{"compound": "gas-phase reaction Cu(NEtMe) → Cu(NHMe) + C2H4", "method": "ωB97M(2)//PBE0-D3(BJ)", "remark": "not checked against measurements; the program warned about an electronic state", "one-step enthalpic barrier at 298 K [kJ mol⁻¹]": 230.4}
{"compound": "AlN(0001), with NH2 on three in four of the top Al atoms and NH3 on the rest", "system": "etch step *Al + *NH2 + HI(g) → *Al-I + NH3(g) (HI turning NH2 into NH3), 1.00 nm² cell", "method": "HSE06-D3(BJ)//r2SCAN+rVV10", "remark": "not checked against measurements; a higher saddle may lie on the way; the polar slab has an unscreened field; the saddle covers only a later part of the step; the saddle may be that of another motion", "activation barrier with respect to the path's initial configuration [eV]": 0.40, "E(TS) − E(separated reactants) [eV]": -0.19}
{"compound": "gas-phase reaction AlH2I → AlH + HI", "method": "PBE0-D3(BJ)//ωB97M-V", "remark": "the same calculation in ωB97M-V missed its lab check on main-group barriers; the saddle lies below the separated products", "enthalpy barrier at 298 K for one step [kJ mol⁻¹]": 236.2}
{"compound": "antipolar orthorhombic (Pbca) ZrO2 with Al on 6.25% of the cation sites, compensating vacancies on 1.56% of the O sites and uncompensated vacancies on 3.12% of the O sites", "system": "stress-free, one quasi-random Zr30Al2O61 cell", "method": "DFT (LDA)", "remark": "not checked against measurements", "pseudocubic lattice parameter, shortest axis [Å]": 4.974, "second-longest pseudocubic lattice parameter [Å]": 5.003, "longest edge of the pseudocubic cell [Å]": 5.166}
{"compound": "O-deficient site (V_O) with added H close to the a-HfO2/a-SiO2 interface", "system": "d_int = 0.3 Å (in a-HfO2, from interface #1)", "method": "hybrid DFT (HSE06)", "remark": "one site in one model; a metastable level; the passivant doesn't stay bonded at the defect; includes a wider rearrangement of the stack; this method missed its lab check", "ε(+3/+2) − E_VBM, a-HfO2 [eV]": 5.38}
{"compound": "tetragonal Pt2Si", "space_group": "I4/mmm", "system": "Cl_Si", "method": "DFT (r2SCAN)", "Ω_rel (supercell size: 216 sites) [Å³]": 10.8, "nearest defect atom–Pt distance [Å]": 2.67, "Bader net charge of the chlorine atom forming the defect [e]": -0.37}
{"compound": "the reaction Ru(acac)2(CO)* → Ru(acac)2* + CO* on Ru(10-15)", "system": "acac: acetylacetonate", "method": "harmonic transition-state theory on rev-vdW-DF2", "remark": "this method missed its lab check on barriers", "base-10 logarithm of the forward reaction rate constant in s⁻¹ at 200 °C": 12.6, "base-10 logarithm of the forward reaction rate constant in s⁻¹ at 300 °C": 12.6, "base-10 logarithm of the forward reaction rate constant in s⁻¹ at 400 °C": 12.6, "lg(k_rev/s⁻¹) at 300 °C, site-normalised, unit coverages": 9.9}
{"compound": "first transition state encountered when HF and H3O⁺ jointly cleave the Ge-O bond of GeF3-OGe(OH)3 (a cluster representing GeO2) in aqueous solution", "system": "3 further explicit waters, etchant at 1 mol/L, its parts already together, associative path; at this point: Ge-O forms", "method": "ωB97M-V/SMD//B3LYP-D4", "Wiberg index of the scissile Ge–O bond to the leaving group": 0.86, "IAO-derived charge of the germanium center [e]": 2.00, "partial charge on the leaving oxygen from intrinsic atomic orbital analysis [e]": -0.91}
{"compound": "a-InZnO (In:Zn = 1:2)", "system": "In atom (bonded to 4 O and 1 H; to 5 O without the defect; 1.95 Å from the defect) at an O vacancy holding one H (charge +1; as H on metal; the missing O was bonded to 2 In and 2 Zn; nearest metals Zn at 1.9 Å, In at 2.1 Å, In at 2.3 Å, Zn at 2.9 Å and Zn at 3.5 Å)", "method": "DFT (r2SCAN)", "remark": "not checked against measurements; a learned potential made the glass; without the cell's charged background, about 0.2 eV higher per unit of positive charge; with the core hole its sign may differ", "In 1s binding energy shift without final-state effects, relative to the In average in the defect-free film [eV]": 0.25, "initial-state In 1s core-level shift (CLS) from the same atom's binding energy in the pristine structure [eV]": 0.55}
{"compound": "a-InGaZnO4 at a low density of 4.75 g/cm³", "system": "Ga atom (neighbours O at 1.81, 1.83, 1.86 and 1.94 Å; nearest metal Zn at 2.90 Å; 2.38 Å from the defect) at interstitial H (charge +1; as a hydroxyl; nearest metals Ga at 2.4 Å, Ga at 2.6 Å, Zn at 2.7 Å, Zn at 2.9 Å and In at 3.2 Å)", "method": "LAK on r2SCAN geometries", "remark": "such values missed their lab check; a learned potential made the glass", "⁷¹Ga C_Q [MHz]": 20.9, "EFG tensor asymmetry": 0.20}
{"compound": "α-cristobalite SiO2(101) with 4.9 single silanols per nm²", "system": "band of the Mo-N stretch of N bonded to two C and Mo (mixed with the rock of CH3 bonded to C; skeletal bend at Mo bonded to three N and O; one mode per cell) at the reacting site after the step O-H* + Mo(NtBu)2(NMe2)2 → O-Mo(NtBu)2(NMe2)* + HNMe2, 1.6 nm² cell", "method": "rev-vdW-DF2", "remark": "not checked against measurements; the product may have lower forms", "absolute IR intensity A per cell (E-field perpendicular to the surface) [km/mol]": 0.0}
{"compound": "substitutional Cl on Al sites at the Al3Sc(111)/TaN(0001) interface (WC-type TaN, Ta-terminated)", "system": "solute on an Al site 3.6 Å from the interface, one per 0.87 nm², 1:4 cell match, 0° rotation, TaN strain -1.6% and -1.6%", "method": "DFT (r2SCAN)", "remark": "not checked against measurements; an idealized interface, with no sites tried inside the TaN", "E_seg relative to a substitutional site in bulk Al3Sc (negative if bound) [eV]": -0.42}
{"compound": "CH2CHCHCH2* + O* → CH2CHCCH2* + OH* on Ir(211)", "method": "r2SCAN+rVV10//rev-vdW-DF2", "remark": "not checked against measurements", "reaction energy E_rxn, non-interacting separate adsorbates [eV]": 0.42}
{"compound": "native copper oxide modeled as Cu2O(100) with 5.6 bridging OH nm⁻²", "system": "reaction O-H* + MoCl5 → O-MoCl4* + HCl at a full inhibitor layer of (dimethylamino)trimethylsilane (bound by SiMe3(NMe2) + H* → SiC3H9* + C2H7N; 2.8 per nm²), A = 1.43 nm² per cell", "method": "HSE06-D3(BJ)//r2SCAN+rVV10", "remark": "not checked against measurements; an unconfirmed saddle; its electronic state is in doubt; the adsorbed precursor is ionized, so this holds only at about one per cell", "E_a from the adsorbed state [eV]": 2.22}
{"compound": "3C-SiC", "space_group": "F-43m", "system": "vacancy of Si, 3C polytype, charge -1, spin 3/2, about Td symmetry, nucleus: Si with 4 C at 1.88 to 1.89 Å, 4.73 Å from the atom with the most spin, mean of 12 alike", "method": "PBEsol on HSE06 geometries", "remark": "the isotropic part lacks core polarization", "²⁹Si a_iso [MHz]": 0.56, "²⁹Si anisotropic HFCC A_aniso (A∥ = A_iso + 2A_aniso) [MHz]": -0.05}
{"compound": "addition channel of the gas-phase MoO2Cl2 + N2H4 reaction leading to MoO(NH2NH)(OH)Cl2", "method": "PW6B95-D3(BJ)//ωB97X-D3(BJ)", "remark": "not checked against measurements", "298 K activation enthalpy for the singlet channel measured from the separated-reactant asymptote [kJ mol⁻¹]": 56.9}
{"compound": "added Mo atom in a-TiB2", "system": "largest interstitial voids as initial sites, relaxed, arithmetic mean over sites", "method": "RPBE on r2SCAN geometries", "remark": "not checked against measurements; a learned potential made the glass; the glass settled further at some sites", "heat of solution relative to bulk Mo [eV]": -0.67}
{"compound": "cubic AlSb", "system": "P_Sb, uncharged defects, concentration 1×10^20 cm^-3", "method": "r2SCAN + T-matrix and Boltzmann transport", "remark": "this method missed its lab check", "lattice thermal conductivity reduction at room temperature [%]": 51, "added lattice thermal resistivity Δ(1/κ_L) at room temperature [m K/kW]": 16}
{"compound": "one H substituting for O in amorphous In-Ga-Zn oxide (In:Ga:Zn = 2:1:2)", "system": "averaged over sites", "method": "HSE06 + transition-state theory with r2SCAN prefactors", "remark": "a learned potential made the glass; not checked against measurements; in r2SCAN it would probably ionise first at some sites", "log10 k_hop(100 °C) in s⁻¹, minimum-E_a transfer of H from a metal cation to a lattice oxygen giving OH, charge state +1": -2.8, "log10 k_hop(250 °C) in s⁻¹, minimum-E_a transfer of H from a metal cation to a lattice oxygen giving OH, charge state +1": 1.7, "log10 k_hop(400 °C) in s⁻¹, minimum-E_a transfer of H from a metal cation to a lattice oxygen giving OH, charge state +1": 4.3}
{"compound": "atomic N adsorbed on clean Si(100)-p(2×2) with buckled dimers", "system": "θ = 0.85 nm⁻²", "method": "r2SCAN+rVV10 in VASP", "remark": "this method missed its lab check", "electronic adsorption energy ΔE_ads, exothermic negative [eV]": -5.26, "adsorption energy E_ads, with ½ E(N2) as the adsorbate reference [eV]": -0.48}
{"compound": "NO adsorbed on bare Ti-terminated TiN(111)", "system": "molecular adsorption, coverage 1.08 nm⁻²", "method": "rev-vdW-DF2", "remark": "the same calculation in r2SCAN+rVV10 missed its lab check", "electronic adsorption energy ΔE_ads, exothermic negative [eV]": -5.45}
{"compound": "2×1-reconstructed clean Ge(001)", "system": "reaction AsH2C(CH3)3(g) → AsHC(CH3)3* + H* (dissociative adsorption) at the two atoms of one dimer (bare Ge and bare Ge), A = 2.56 nm² per surface cell", "method": "RPBE//r2SCAN+rVV10", "remark": "not checked against measurements", "adsorption energy before reaction (negative if bound) [eV]": -0.27, "ΔE_rxn from the separated reactants to the product [eV]": -0.65}
{"compound": "the product complex of the gas-phase ligand exchange Rh(CH2CHCH2)3 + SiH2I2 → Rh(CH2CHCH2)2I + SiH2ICH2CHCH2", "system": "singlet", "method": "PW6B95-D3(BJ)//ωB97X-D3(BJ)", "remark": "not checked against measurements", "298 K enthalpy referenced to the isolated reactants [kJ mol⁻¹]": -60.8}
{"compound": "gaseous GaMe2(OEt)", "system": "name: ethoxodimethylgallium", "method": "B2GP-PLYP-D3(BJ)//ωB97X-D3(BJ)", "remark": "not checked against measurements", "vertical IE [eV]": 9.69, "adiabatic ionisation potential (AIP) [eV]": 8.78}